HCl-modified hydroxylated α-quartz SiO₂(0001), starting from 9.7 geminal silanols per nm² and adsorbing 5.6 HCl per nm², surface area of 1.44 nm² per cell | r2SCAN+rVV10 | mean net atomic charge (Bader) of added H with 1 O neighbors 0.63 e | ⟨d(H–O)⟩ for added H bonded to 1 O 1.028 Å
H-loss step C₂H₅* → C₂H₄* + H* on the ScSi(010) slab (Sc/Si-terminated, bulk cell edges c < a < b) | rev-vdW-DF2 | r(C···H) of the scissile bond in the transition structure 1.75 Å | imaginary frequency of the transition state (magnitude, rigid slab) 377 cm^-1 | net Bader charge of the adsorbate at the transition state -0.67 e | ZPE difference between transition state and initial state -0.13 eV
wurtzite AlN alloyed with Er at 16.7% of the cation sites, unstressed single-domain crystal, disorder represented by a single Al₄₀Er₈N₄₈ quasirandom cell | GGA-PBEsol (remark: the same calculation in r2SCAN+rVV10 missed its lab check) | piezoelectric coefficient d33 11.3 pm/V | piezoelectric coefficient d31 -4.7 pm/V | piezoelectric coefficient d15 -4.0 pm/V | substrate-clamped piezoelectric response d33,f along c 7.08 pm/V
an isolated pair of neutral Li and Tl atoms, lowest electronic state found, spin-unrestricted | scalar-relativistic r2SCAN | mean-square total spin ⟨S²⟩ at a distance of 0.9 Å 2.01 | mean-square total spin ⟨S²⟩ at a distance of 1 Å 2.01 | mean-square total spin ⟨S²⟩ at a distance of 1.1 Å 2.01 | mean-square total spin ⟨S²⟩ at a distance of 1.2 Å 2.01 | mean-square total spin ⟨S²⟩ at a distance of 1.3 Å 2.01 | mean-square total spin ⟨S²⟩ at a distance of 1.4 Å 2.01
rutile germanium dioxide in P4₂/mnm, #136, F interstitial, at the global minimum of its migration energy profile | GGA-PBEsol (remark: a rival form or path lies close; not checked against measurements) | P_min (q = +1, EF at VBM), lowest principal value of the elastic dipole tensor Pij (P > 0 for expansion) 10.4 eV | intermediate principal double-force moment of the defect (elastic dipole, positive = expansive), charge +1, Fermi level at the top of the valence band 14.4 eV | maximum eigenvalue of the elastic dipole tensor Pij for q = +1 and EF = E_VBM (positive = expansive) 23.2 eV
the gas-phase dissociative electron attachment e⁻ + Rh(Me-amd)(CO) → Rh(CO) + Me-amd⁻, Me-amd: N,N'-dimethylacetamidinato | PBE0-D3(BJ)//ωB97X-D3(BJ) (remark: not checked against measurements) | reaction threshold energy from thermochemistry at 0 K 1.53 eV
thermal ALD of Ni2Si on Ni-terminated δ-Ni2Si(100) (axes b < a < c) from NiCp(NO), then SiCl4, then H2, doses: 10 Pa for 2 s then 100 Pa for 10 s then 100 Pa for 10 s, with 5 s purges | a mean-field microkinetic model on rev-vdW-DF2 (worse than guessing on published processes) (remark: this model missed its lab check; the precursor already loosens a ligand as it lands; the model has no sink for the precursor's carbon, so any that stays limits growth; self-limited growth; the amount may depend on the film's assumed reach) | net growth per cycle (GPC) of Ni at 200 °C 2.5 atoms/nm² | net growth per cycle (GPC) of Si at 200 °C 1.2 atoms/nm²
gaseous Cu(OiPr), name: isopropoxocopper | binary-encounter-Bethe (BEB) theory on Hartree-Fock orbitals with an ωB97M-V threshold (remark: not checked against measurements; Hartree-Fock's electronic state may differ from DFT's) | electron-impact total ionization cross section (TICS) at 10 eV 0.397 Å² | electron-impact total ionization cross section (TICS) at 12 eV 0.861 Å² | electron-impact total ionization cross section (TICS) at 15 eV 1.87 Å² | electron-impact total ionization cross section (TICS) at 20 eV 4.20 Å² | electron-impact total ionization cross section (TICS) at 30 eV 7.82 Å² | electron-impact total ionization cross section (TICS) at 50 eV 11.4 Å²